{"compound": "monoclinic B2BaMgS6Sr", "space_group": "Cm, #8", "system": "+2% biaxial strain in the (100) plane, other dimensions held", "method": "DFT-HSE06", "theoretical Eg [eV]": 2.67}
{"compound": "rhombohedral Ga2GeIn", "space_group": "R-3m, #166", "method": "DFT-PBEsol", "lowest zone-centre optic mode frequency (negative when imaginary) [cm-1]": 11.14}
{"compound": "ScRuCo2C", "space_group": "P4/mmm", "method": "HISS", "remark": "doubtful", "V/N [Å3/atom]": 12.4}
{"compound": "rhombohedral Ba3O6Se", "space_group": "R-3, #148", "method": "PBE0", "V/N [Å3/atom]": 15.7}